[DFT-r2SCAN] monoclinic Co2Rh5Ir2 (space group C2/m, no. 12): shortest Co–Co bond length = 2.55 Å, shortest Ir–Ir bond length = 2.59 Å, dNN(Co–Rh) = 2.60 Å, shortest Rh–Rh bond length = 2.64 Å, dNN(Rh–Ir) = 2.66 Å
[DFT-r2SCAN] monoclinic YIrO5 (space group C2/c, no. 15): mean Bader basin volume V_Bader of Y = 12.4 Å3, mean Bader basin volume V_Bader of Ir = 10.4 Å3, mean Bader basin volume V_Bader of O = 14.8 Å3
[DFT-r2SCAN] Eu2TaN3 (space group Cmc21): enthalpy of formation = -1.43 eV/atom
[DFT-r2SCAN] monoclinic Li4Ge9O20 (space group C2, no. 5): average partial charge on lithium by Bader partitioning = 0.92 e, average partial charge on germanium by Bader partitioning = 2.52 e, average partial charge on oxygen by Bader partitioning = -1.32 e
[r2SCAN+U] monoclinic CuSe3O9 (space group Cc, no. 9): fully spin-polarised energy range at the top of the valence band = 0.02 eV, opposite-spin conduction band edge above the CBM = 0.95 eV
[r2SCAN+rVV10] scheelite-type NH4TcO4: per-atom electron population of the occupied O(2p) states = 4.7, barycentre of the filled part of the O 2p band referenced to the valence band edge Ev = -1.56 eV
[DFT-r2SCAN] tetragonal CaIrZnSi2 (space group I-4m2, no. 119): bare intraband plasma frequency ħω_p = 4.48 eV, minimum principal-axis bare plasma energy ħω_p,min = 4.10 eV, energy of the lowest plasmon mode = 16.83 eV, plasmonic FOM (−Re ε/Im ε) at 633 nm = 0.17, solar absorptance of an opaque sample = 44 %, T_lum (film thickness 10 nm) = 39 %
[r2SCAN+rVV10] orthorhombic Ba2SrIr (space group Immm, no. 71): dNN(Ba–Ir) = 3.01 Å, dNN(Sr–Ir) = 3.01 Å